Calculated properties

Compound & Symmetry & Case & Functional & Mean density of states in a window of roughly ±0.2 eV centred on E$_F$ [states/eV per atom] \\
\hline
Sc2NbAlC & P4/mmm & on the lattice of Sc2ZrAlC & hybrid DFT (HSE06) & 0.444 \\